[MACE-MPA-0 (machine-learned potential)] CaIr2Si in I41/amd, tetragonal, neutral Ca-site vacancy, 32-atom cell, from the pure elements: defect formation enthalpy ΔHf = 3.9 eV
[DFT (PBEsol)] Ga2AlN3 in C2221, orthorhombic, neutral interstitial H, 48-atom cell, from the pure elements: defect formation enthalpy ΔHf = 2.8 eV
[r2SCAN+SOC] Cs2PdCuCl6 in I4/mmm, tetragonal, neutral interstitial Cs, 30-atom cell, from the pure elements (remark: doubtful: it includes the strain energy of another functional's geometry): defect formation enthalpy ΔHf = 0.2 eV
[rVV10] TeOSe in P21/m, monoclinic, neutral O-site vacancy, 24-atom cell, from the pure elements (remark: doubtful: the cell's symmetry or starting geometry may have kept it from a lower structure): defect formation enthalpy ΔHf = 2.1 eV
[PET-OMat-S+D3(BJ) (machine-learned potential)] Cd2Hg2STe3 in Pmm2, orthorhombic, neutral Cd-site vacancy (next to 2 S and 2 Te), 32-atom cell, from the pure elements: defect formation enthalpy ΔHf = 2.2 eV
[r2SCAN+SOC] TaW2Mo4 in I4mm, tetragonal, neutral W-on-Ta antisite defect, 35-atom cell, from the pure elements: defect formation enthalpy ΔHf = 0.5 eV
[HSE06 hybrid DFT] Pt2GaSi in P21/m, monoclinic, neutral Ga-on-Si antisite defect, 32-atom cell, from the pure elements (remark: doubtful: it includes the strain energy of another functional's geometry): defect formation enthalpy ΔHf = 0.1 eV
[optB88-vdW] Pb3CdSn2Te6 in Pm, monoclinic, neutral Sn-site vacancy (site 1 of 2), 24-atom cell, from the pure elements (remark: doubtful: it includes the strain energy of another functional's geometry): defect formation enthalpy ΔHf = 1.3 eV
[rVV10] ZrSn4S7Se3 in P3m1, neutral Se-on-Sn antisite (site 1 of 4), 45-atom cell, from the pure elements: defect formation enthalpy ΔHf = 2.1 eV
[DFT (PBEsol)] YAuSi in P31m, neutral Y vacancy, 27-atom cell, from the pure elements: defect formation enthalpy ΔHf = 3.9 eV
[HSE06 hybrid DFT] InGa5AlAs7 in R3m, rhombohedral, neutral interstitial F, 42-atom cell, from the pure elements (remark: doubtful: it includes the strain energy of another functional's geometry): defect formation enthalpy ΔHf = -2.3 eV
[DFT (PBEsol)] IrZnIn2 in P63/mmc, hexagonal, neutral interstitial Ne, 32-atom cell, from the pure elements: defect formation enthalpy ΔHf = 2.4 eV
[MS-B86bl] La2Ag3CuAl4 in P-4m2, tetragonal, neutral Cu-on-Ag antisite defect (4-fold site), 40-atom cell, from the pure elements (remark: doubtful: it includes the strain energy of another functional's geometry): defect formation enthalpy ΔHf = 0.0 eV
[PET-OMat-S (machine-learned potential)] TiNb2Sb in P42/mmc, tetragonal, neutral Ti-on-Nb antisite defect, 32-atom cell, from the pure elements: defect formation enthalpy ΔHf = -0.2 eV
[r2SCAN+rVV10] Mo2VReTe8 in Imm2, neutral Te vacancy (site 4 of 4), 24-atom cell, from the pure elements (remark: doubtful: the cell, or its vacuum, may be too small for this result): defect formation enthalpy ΔHf = 1.8 eV
[r2SCAN+SOC] ZrPdSi in Pnma, orthorhombic, neutral Si-site vacancy, 24-atom cell, from the pure elements (remark: doubtful: it includes the strain energy of another functional's geometry): defect formation enthalpy ΔHf = 3.5 eV
[PET-MAD-S 1.6 (machine-learned potential)] ordered Ga0.375Al0.625Sb in R3m, rhombohedral, neutral Ga-site vacancy (site 3 of 3), 48-atom cell, from the pure elements: defect formation enthalpy ΔHf = 2.8 eV
[HSE06 hybrid DFT] Na4MoN2O2 in P-1, triclinic, neutral Mo-site vacancy, 36-atom cell, from the pure elements (remark: doubtful): defect formation enthalpy ΔHf = 6.0 eV
[DFT (PBEsol)] Y6ZrO12 in R-3, neutral Y vacancy, 38-atom cell, from the pure elements: defect formation enthalpy ΔHf = 12.1 eV
[DFT (PBEsol)] Co2PtCu5 in Cmmm, orthorhombic, neutral Cu-site vacancy (next to 4 Co, 6 Cu and 2 Pt), 32-atom cell, from the pure elements: defect formation enthalpy ΔHf = 1.5 eV
[PET-OMat-S (machine-learned potential)] Ba3Gd4O9 in R3, rhombohedral, neutral Gd-site vacancy (site 1 of 4), 32-atom cell, from the pure elements: defect formation enthalpy ΔHf = 10.7 eV
[MACE-MPA-0 (machine-learned potential)] Sc4CoZnGa2 in R-3m, rhombohedral, neutral Zn-on-Co antisite defect, 32-atom cell, from the pure elements: defect formation enthalpy ΔHf = -0.2 eV
[DFT-LDA] Pb6SeTe5 in Pmmm, orthorhombic, neutral Pb-site vacancy (site 2 of 4), 24-atom cell, from the pure elements (remark: doubtful: it includes the strain energy of another functional's geometry): defect formation enthalpy ΔHf = 2.4 eV
[DFT (PBEsol)] HfNb5C4 in P-1, triclinic, neutral C-site vacancy (next to 2 Hf and 4 Nb), 30-atom cell, from the pure elements (remark: doubtful: it relaxed to a cell whose proportions differ from the given one's by over 8%): defect formation enthalpy ΔHf = 1.8 eV
[DFT-LDA] CaPbTi2O6 in Amm2, orthorhombic, neutral O-site vacancy (site 3 of 4), 30-atom cell, from the pure elements (remark: doubtful: it includes the strain energy of another functional's geometry): defect formation enthalpy ΔHf = 5.6 eV
[DFT (PBEsol)] Ti2FeCoSb2 in I-42d, tetragonal, neutral Fe-site vacancy, 24-atom cell, from the pure elements: defect formation enthalpy ΔHf = 0.5 eV
[MACE-MPA-0 (machine-learned potential)] ordered Sn0.1875Ge0.8125 in Cm, monoclinic, neutral Ge-site vacancy (site 7 of 13), 48-atom cell, Sn-rich (remark: doubtful: a label or description may not fit the structure that was computed): defect formation enthalpy ΔHf = 1.7 eV
[r2SCAN+D3(BJ)-ATM] Pt3Ag5 in P4/mmm, neutral Ag vacancy (site 1 of 3), 32-atom cell, Pt-rich: defect formation enthalpy ΔHf = 0.8 eV
[r2SCAN+D4] Ga8Te2Se3S3 in P1, triclinic, neutral Te-site vacancy (site 2 of 2), 32-atom cell, from the pure elements (remark: doubtful: it includes the strain energy of another functional's geometry): defect formation enthalpy ΔHf = 1.9 eV
[PET-MAD-S 1.6 (machine-learned potential)] BaLaAl2Ge2 in P-3m1, trigonal, neutral Al-on-Ge antisite defect, 54-atom cell, from the pure elements: defect formation enthalpy ΔHf = 0.8 eV
[MACE-MPA-0 (machine-learned potential)] Mg3Pd2Ag3 in P-62m, hexagonal, neutral Mg-site vacancy, 24-atom cell, from the pure elements: defect formation enthalpy ΔHf = 1.9 eV
[HSE06 hybrid DFT] Ca5Mg4Y in P4/mmm, tetragonal, neutral Y-site vacancy, 40-atom cell, from the pure elements (remark: doubtful: it includes the strain energy of another functional's geometry): defect formation enthalpy ΔHf = 0.8 eV